The (10-10) surface of Sr24Hf5TiO36 [P-3] was studied in DFT-r2SCAN, where its surface energy equals 1.04 J/m².

Within DFT-HSE06, Tl$_2$HgSiSe$_4$ [I$\bar{4}$2m] is found to have a calculated least direct gap of 1.33 eV.

ordered Mg$_{0.25}$Zn$_{0.75}$Te [Pmn2$_1$] was studied in r2SCAN+rVV10, where its magnetic moment equals 0.00 μB per atom.

When Sn (I41/amd) is measured, the mean surface energy is 0.68 J/m² (at the melting point). Within DFT-r2SCAN, a (1 1 0) slab of body-centered tetragonal Sn [I4/mmm] is found to have a surface energy of 0.37 J/m².

A neutral missing palladium atom in Heusler ScPd$_2$Sn was studied in r2SCAN with the RPA's correction, where its energy of a vacancy of Pd with the RPA's correction equals 1.39 eV.

BiCd2O2(AsO4) [Cmc21] was studied in DD-r2SCANH with spin-orbit coupling, where its excess of the least direct gap over the band gap by DD-r2SCANH equals 0.00 eV.

Within DFT-r2SCAN, a (20$\bar{2}$1) slab of Hf$_3$Cu$_4$Ge$_2$ [P$\bar{6}$2m] is found to have a work function of 4.13 eV.

Within RPBE, TlAgHgSe3 [Cm] (remark: relaxed again to a volume 8% larger than its try's) is found to have an adsorption energy of H by RPBE of 0.09 eV.

Mg$_2$Rh$_3$Si [P6$_3$/mmc] was studied in DFT-r2SCAN, where its magnetic moment equals 0.00 μB per atom.

AgRh$_2$S$_4$ [Fd$\bar{3}$m] was studied in DFT-r2SCAN, where its volume equals 18.3 Å³ per atom.

TiV$_2$O$_4$ [Fd$\bar{3}$m] was studied in r2SCAN+U, where its density equals 4.59 g/cm³ and its energy above competing phases equals -3 meV/atom.

Within DFT-HSE06, CdNi$_7$C$_{32}$O$_{32}$ [R3] is found to have a calculated band gap of 2.62 eV.

Within DFT-r2SCAN, Ni$_4$Si [I4/m] is found to have a bulk modulus of 241 GPa.

YZrBi [I4/mmm] was studied in r2SCAN+rVV10, where its volume equals 26.3 Å³ per atom.

A neutral missing bismuth atom in BiSb$_3$ [R$\bar{3}$m] was studied in r2SCAN+rVV10, where its change of the net moment by a vacancy equals 0.00 μB.

Within the study of a defect (r2SCAN, against HSE06's band edges), interstitial gallium in wolframite-type MgMoO$_4$ is found to have a defect's formation energy in mid-gap, under the growth that favours it of -0.66 eV and an interstitial's formation energy in mid-gap, from its element of -2.47 eV.